| crystal | space group | system | method | mean isomer shift δ with respect to InSb [mm/s] |
|---|---|---|---|---|
| Sr₂Rh₄PdSb₃ | #115 | 121Sb Mössbauer parameters | r2SCAN | 1.67 |
| La2Pd4AuSb3 | P-4m2 | 121Sb Mössbauer spectrum | r2SCAN | 1.59 |